First-principles data

RuCo2NiSi8 (R3m), -3% uniaxial strain along [11-20] / SevenNet-0 (machine-learned potential) / E_strain 0.987 meV per atom / applied uniaxial stress (σ > 0 for tension) -0.677 GPa